First-principles data

formula	symmetry	functional	mean distance from Ni to its 12 nearest neighbours [Å]
Ni3Ti2	C2/m	DFT-PBEsol	2.588